[HISS] Ti3Pt2CoAl3 in P-62m: density of states within about 0.2 eV of the Fermi level = 0.181 states/eV per atom, shear modulus (Hill average) = 96.93 GPa, Young's modulus (Hill average) = 247.7 GPa, elastic constant C11 = 320.3 GPa, elastic constant C12 = 132.6 GPa, elastic constant C13 = 127.1 GPa